Calculated properties

formula; symmetry; method; formation energy per atom [eV atom⁻¹]
InLiCO4; Pnma; PBEsol; -1.63